First-principles data

## rhombohedral Zr5Al2C3 [R-3m]
DFT (PBEsol) results
lattice constant a: 3.303 Å
lattice constant c: 51.44 Å